Simulation summary

gold monoselenide (C2/c) by DFT-HSE06 → calculated Eg 0.00 eV [expt.: AuSe (α, C2/m): band gap 0.6 eV (bulk)]
Sc3Cu2Ga2 (Immm) by DFT-r2SCAN → calculated Eg 0.00 eV
BaCo(SeO4)2 (R-3) by DFT-HSE06 → calculated Eg 4.24 eV
PdGeTe3 (C2/m) by DFT-HSE06 → calculated Eg 0.66 eV
Eu2O2(CN2) (P-3m1) by DFT-HSE06 → calculated Eg 2.70 eV
C4H14Cl4HgN2 (P21/c) by DFT-HSE06 → calculated Eg 3.38 eV
Mg2AuInS4 (I-42m) by DFT-HSE06 → calculated Eg 2.16 eV
KGaPu2Cl8 (P2/m) by r2SCAN+rVV10 → calculated Eg 0.78 eV
Nb2WO6 (P42/mnm) by DFT-HSE06 → calculated Eg 0.44 eV
AgAuF5 (P-1) by GW (G0W0 from r2SCAN) → calculated Eg 2.07 eV
C12H8CdN2O3S2 (P-1) by DFT-HSE06 → calculated Eg 3.35 eV
Ag6TcF12 (R-3) by DFT-HSE06 → calculated Eg 0.00 eV
Na2IrCuH6 (P-3m1) by DFT-r2SCAN → calculated Eg 1.47 eV
Ni3VTe2S2 (Cmm2) by DFT-HSE06 → calculated Eg 0.10 eV
ordered PbHf0.5Ti0.5O3 (I4mm) by DFT-r2SCAN → calculated Eg 2.64 eV
Na4U3HfN8 (R-3m) by DFT-HSE06 → calculated Eg 2.52 eV
CrSnS2 (Cm) by DFT-HSE06 → calculated Eg 0.00 eV
SrAg2PbCl8 (P-1) by r2SCAN+rVV10 → calculated Eg 0.50 eV
La2In3NpTe6 (C2/m) by r2SCAN+rVV10 → calculated Eg 0.52 eV
Ba3Ga2HfO8 (P-3m1) by DFT-HSE06 → calculated Eg 5.42 eV
Ca2ZrSnO6 (R3) by DFT-r2SCAN → calculated Eg 4.91 eV
Sc2TiPt9 (P4/mmm) by DFT-r2SCAN → calculated Eg 0.00 eV
caesium silver indium chloride double perovskite (Fm-3m) by DFT-HSE06 → calculated Eg 2.37 eV
In2GaF5 (C2/c) by DFT-HSE06 → calculated Eg 2.91 eV
SrF3 (P21/m) by DFT-HSE06 → calculated Eg 3.96 eV
RbCa2GaO4 (Cmcm) by DFT-HSE06 → calculated Eg 4.51 eV
C11H16Cl3N5Pd (P-1) by r2SCAN+rVV10 → calculated Eg 2.54 eV
K3MnCr2Se6 (C2/m) by DFT-HSE06 → calculated Eg 0.35 eV
(NH4)2Si(NH3)S3·2NH3 (P-1) by DFT-HSE06 → calculated Eg 4.69 eV
ReP2O7 (P21) by DFT-r2SCAN → calculated Eg 2.08 eV
La2MgNi4Ge3 (P-4m2) by DFT-r2SCAN → calculated Eg 0.00 eV
SrCoWO6 (C2) by DFT-HSE06 → calculated Eg 3.04 eV